HSE gives a film, in (001) orientation, of Mg2YNi intermetallic (film thickness ~12 Å, plane indexed on the ordered lattice, Cd replacing the outermost Mg atoms) an electron work function of 3.7 eV.
HSEsol gives the (11-20) surface plane of Co4Pd intermetallic (No. 166) (7.6-Å-thick slab) an electron work function of 4.5 eV.
HSE predicts that the (11-20) surface plane of U2SbN2 (No. 164) (7.6-Å-thick slab) has an electron work function of 3.7 eV.
GGA-PBEsol gives the (010) surface plane of LaNi2Al5 intermetallic (No. 71) (10.5-Å-thick slab) an electron work function of 4.0 eV.
r2SCAN+rVV10 gives the (0001) surface plane of ScZr3In3 intermetallic (No. 176) (12.2-Å-thick slab) an electron work function of 4.0 eV.
r²SCAN predicts that the (110) surface plane of VMo intermetallic (No. 227) (8.6-Å-thick slab) has an electron work function of 4.7 eV.
HSE predicts that the (10-10) surface of ScAgSn (P63mc) (11.8 Å film) has an electron work function of 4.5 eV.
r²SCAN gives the (100) surface plane of IrCo2Pt intermetallic (No. 129) (3.7-Å-thick slab) an electron work function of 5.0 eV.
MGGAC gives the (001) surface plane of AuAl8 intermetallic (No. 139) (8.0-Å-thick slab) an electron work function of 4.6 eV.
MS-B86bl predicts that the (100) surface of ZrIn3 (I4/mmm) (8.4 Å film) has an electron work function of 4.0 eV.
r2SCAN+D3(BJ) predicts that the (010) surface plane of GeSiCSn (No. 25) (9.4-Å-thick slab) has an electron work function of 4.6 eV.
r²SCAN gives the (100) surface plane of NbCrTe5 (niobium chromium telluride) (No. 11) (8.8-Å-thick slab) an electron work function of 5.0 eV.
GGA-PBEsol predicts that the (100) surface of Pt2Au (I4/mmm) (7.0 Å film) has an electron work function of 5.1 eV.
v2-sregTM predicts that the (001) surface of V4Al5 (I4/mmm) (5.3 Å film) has an electron work function of 4.4 eV.
r²SCAN gives the (001) surface plane of Hf4NbN5 (hafnium niobium nitride) (No. 87) (6.7-Å-thick slab) an electron work function of 2.2 eV.
HSE predicts that the (100) surface plane of Co2ZrGe2 (cobalt zirconium germanide) (No. 139) (7.5-Å-thick slab) has an electron work function of 4.3 eV.
LDA gives the (001) surface plane of Sc4FeTe (scandium iron telluride) (No. 15) (10.1-Å-thick slab) an electron work function of 3.4 eV.
r2SCAN+SOC gives the (101) surface of Rh5Cu (P4/mmm) (10.4 Å film) an electron work function of 4.7 eV.
r2SCAN+SOC predicts that the (100) surface plane of BaBiS2F (No. 129) (10.5-Å-thick slab) has an electron work function of 4.5 eV.
HSE gives the (11-20) surface of ZrNb3Al2C2 (P3m1) (7.8 Å film) an electron work function of 3.2 eV.
GGA-PBEsol predicts that the (11-20) surface plane of La2SbSe (No. 166) (8.9-Å-thick slab) has an electron work function of 3.2 eV.
r²SCAN predicts that the (100) surface plane of Co4PtNi8 intermetallic (No. 12) (3.9-Å-thick slab) has an electron work function of 4.3 eV.
GGA-PBEsol predicts that a (001) film of SrPtIn (about 14 Å thick (on the ordered crystal's own axes), with Ni for the outermost Pt) has an electron work function of 3.4 eV.
r²SCAN gives the (001) surface of HfTa2Nb2C5 (C2/m) (10.0 Å film) an electron work function of 3.7 eV.
r²SCAN predicts that the (100) surface plane of Pd7BiTe2 (palladium bismuth telluride) (No. 139) (8.7-Å-thick slab) has an electron work function of 4.6 eV.
GGA-PBEsol predicts that the (010) surface of Ag2H2F5 (Immm) (4.8 Å film) has an electron work function of 7.3 eV.
LAK gives the (101) surface of Sc5Ir4In (P4/mmm) (9.2 Å film) an electron work function of 3.5 eV.
r2SCAN+SOC predicts that the (100) surface plane of ordered Ta0.5Nb0.5Ge2 (No. 12) (8.5-Å-thick slab) has an electron work function of 4.3 eV.
GGA-PBEsol gives the (11-20) surface plane of HfTiN (hafnium titanium nitride) (No. 156) (6.2-Å-thick slab) an electron work function of 3.2 eV.
HSE predicts that the (110) surface of Ti2NbCN2 (I4mm) (6.4 Å film) has an electron work function of 2.9 eV.
PBEsol+SOC gives a film, in (0001) orientation, of RhPd intermetallic (film thickness ca. 9 Å, {0001} surface in the underlying hexagonal setting, Li substitution at the outermost Pd positions) an electron work function of 3.6 eV.
HSE gives the (100) surface plane of TiWSi (titanium tungsten silicide) (No. 62) (10.0-Å-thick slab) an electron work function of 3.2 eV.